Computed values

With PET-MAD-S 1.6+D3(BJ) (machine-learned potential), we obtain for Sr₂MgSb₂ (strontium magnesium antimonide) (Cmc2₁) an E_form of -1.15 eV per atom.
Calculations on α″-Fe₈N with r²SCAN (remark: doubtful: it includes the strain energy of another functional's geometry) yield an E_form of -0.04 eV per atom. When Fe8N (phase not stated) is measured, the formation enthalpy is -11.286 kJ/mol (298 K).